When BC8 Ge (at 8 GPa) is calculated with LDA (remark: doubtful: it includes the strain energy of another functional's geometry), the enthalpy relative to the diamond structure is 24.33 meV/atom.